* rhombohedral ZnSiN2 [R3m], -3% (0001) biaxial strain, out-of-plane dimension fixed: DFT-PBE (remark: doubtful) static dielectric constant 10
* orthorhombic Al4As3Sb [Pmm2], biaxially strained by -1.6% in the (100) plane: DFT-PBE (remark: doubtful) static dielectric constant 12
* t-HfO2: DFT-PBEsol (remark: doubtful) static dielectric constant 61; vs experiment: HfO2 (phase not stated): static permittivity 25 (298 K)
* hexagonal LaTeCl [P63mc]: PBE+D3(BJ) static dielectric constant 13
* orthorhombic Sb2Se3 [Pnma]: PBE+D3(BJ) (remark: doubtful) static dielectric constant 85; vs experiment: static permittivity 110 (298 K, approximate, 10-16.5 GHz)
* cubic sodium bismuth fluoride (NaBiF6) [Fm-3m]: DFT-PBEsol static dielectric constant 4
* tetragonal Al3AsSb2 [I-4m2]: DFT-PBEsol (remark: doubtful) static dielectric constant 13
* hexagonal HfSiO4 [P-6m2], biaxially strained by +2% in the (10-10) plane: DFT-PBEsol static dielectric constant 4; vs experiment: unstrained HfSiO4 (amorphous): static permittivity 15
* tetragonal Ge5SiN8 [I-4], sheared by +6.75% between the [100] and [001] axes: DFT-PBE static dielectric constant 12
* wurtzite AlP, keeping the GaP lattice: DFT-PBE static dielectric constant 10; vs experiment: unstrained AlP (zincblende, F-43m): static permittivity 9.8 (298 K)
* Al8As7Sb [Pm], +2% biaxial strain in the (001) plane: DFT-PBEsol (remark: doubtful) static dielectric constant 12
* rhombohedral lanthanum scandium aluminum oxide (La2ScAlO6) [R-3], keeping the Y2ScAlO6 lattice: DFT-PBEsol static dielectric constant 25